| crystal | space group | functional | result |
|---|---|---|---|
| Sc$_{2}$Mg$_{4}$Cu$_{5}$Zn$_{3}$ intermetallic | R-3m | r²SCAN | net spin moment 0.00 μB/atom |
| lithium beryllium hydride Li$_{2}$BeH$_{4}$ | I-42d | r²SCAN | r2SCAN high-frequency relative permittivity 3.04 |
| cesium lithium gold sulfide Cs$_{2}$LiAuS$_{2}$ | Cccm | an optimally tuned hybrid with spin-orbit coupling | theoretical bandgap energy 3.58 eV |
| Sr$_{2}$FeSiO$_{6}$ | Fm-3m | r²SCAN+U | crystallographic density D$_{x}$ 5.34 g/cm³; decomposition energy ΔE$_{d}$ (compound minus competing phases) 134 meV per atom; electronic DOS g(E$_{F}$) 0.27 per eV per atom |